Computed values

With TASK, we obtain for an O vacancy near the interface of orthorhombic Hf0.5Zr0.5O2(100) on amorphous Al2O3 (2.8 Å into the orthorhombic Hf0.5Zr0.5O2 from interface 2, at a site bonded to 2 Hf + 2 Zr) (remark: one site in one model; the same calculation in HSE06 missed its lab check) a Fermi energy, from the orthorhombic Hf₀.₅Zr₀.₅O₂ VBM, at which charge states +2 and +1 are equally stable of 3.37 eV, a Fermi energy, from the orthorhombic Hf₀.₅Zr₀.₅O₂ VBM, at which charge states +1 and 0 are equally stable of 3.56 eV, a Fermi energy, from the orthorhombic Hf₀.₅Zr₀.₅O₂ VBM, at which charge states 0 and -1 are equally stable of 4.78 eV and a Fermi energy, from the orthorhombic Hf₀.₅Zr₀.₅O₂ VBM, at which charge states -1 and -2 are equally stable of 5.08 eV.